Computed values

| Compound | Case | Theory | Remark | Change in the mean electrostatic potential at GaSe's atoms relative to the polar layer's [V] |
|---|---|---|---|---|
| 2D heterojunction of monolayer GaSe and polar α-In<sub>2</sub>Se<sub>3</sub>-structured monolayer Ga<sub>2</sub>Se<sub>3</sub> | 1×1 cell on a 1×1 polar layer, mismatch taken up by the polar layer, as its dipole flips from pointing away from GaSe to pointing at it | rev-vdW-DF2 with spin-orbit coupling | not checked against measurements | 0.997 |